Formula; System; Theory; Remark; Segregation energy from its most stable site in bulk Ru, mean per solute atom (negative if bound) [eV]
C in the asymmetric (8 -9 1 5)/(4 -3 -1 -15) boundary of a 86°-misoriented hcp Ru bicrystal; lowest arrangement found, 7.72 solute atoms per nm²; RPBE; "not checked against measurements; the solute changed the boundary's structure; a lower structure may exist"; -1.19